Simulation summary

Task: estimate the TASK result for an O vacancy with added NH near the interface of amorphous HfO2 on amorphous SiO2 (1.2 Å into the amorphous HfO2 from interface 1) (remark: one site in one model; a metastable level in HSE06; the passivant doesn't stay bonded at the defect; the defect moves or rebonds away from this site; includes a wider rearrangement of the stack; an unsure charge correction; its depth differs with its charge; the same calculation in HSE06 missed its lab check).
Answer: thermodynamic transition level ε(+5/+4) relative to the valence band maximum of amorphous HfO2 1.95 eV